Q: What does r2SCAN meta-GGA give for TaRhP (P-62m, no. 189)?
A: The dNN(Rh–P) is 2.31 angstrom and the dNN(Ta–P) is 2.51 angstrom.

Task: estimate the r2SCAN meta-GGA result for Ca2PdGa6 (P-3m1, no. 164).
Answer: unscreened Drude plasma frequency ħω_p 5.25 eV, minimum Drude plasma frequency over polarization directions 5.09 eV, lowest plasmon energy 13.74 eV, Q_LSP (−ε′/ε″) at 633 nm 0.74, solar absorptance αs (opaque) 30 % and VLT (10 nm film) 25 %

Task: estimate the r2SCAN meta-GGA result for LaY4Mg (P4/mmm, no. 123).
Answer: average volume per atom 32.4 Å3/atom

Q: What does r²SCAN+rVV10 give for GeSiSe3 (P-31m)?
A: The interband ε2 at 3 eV is 6.6 and the interband ε2 at 5 eV is 12.

Task: estimate the r2SCAN meta-GGA result for Mg2TaAl5 (I4/mmm, no. 139).
Answer: ΔHf -0.10 eV atom⁻¹

Task: estimate the r²SCAN+rVV10 result for CaLa2Te3 (P-3m1, no. 164).
Answer: La 5d orbital occupancy per atom 2.2, La 4f orbital occupancy per atom 0.2, band center ε_4f − EF of occupied La states -2.19 eV, Te 5s orbital occupancy per atom 1.7, band center ε_5s − EF of occupied Te states -12.25 eV and Te 5p orbital occupancy per atom 4.7

Q: What does r2SCAN meta-GGA give for Rh2Au2Zn3 (R-3m, no. 166)?
A: The Rh 4d orbital occupancy per atom is 8.8, the band center ε_4d − EF of occupied Rh states is -1.93 eV, the Au 5d orbital occupancy per atom is 9.7, the band center ε_5d − EF of occupied Au states is -4.64 eV, the Zn 3d orbital occupancy per atom is 10 and the band center ε_3d − EF of occupied Zn states is -7.22 eV.

Task: estimate the r2SCAN meta-GGA result for CaMg3Zn3 (P63/m).
Answer: interband ε2 at 0.5 eV 109, interband ε2 at 0.75 eV 80, interband ε2 at 1 eV 58, interband ε2 at 1.25 eV 45, interband ε2 at 1.5 eV 36 and interband ε2 at 2 eV 20